Task: estimate the derived from G0W0 from HSE06 result for ordered Cd0.5Zn0.5Te in P-4m2.
Answer: widening of HSE06's gap by G0W0 0.41 eV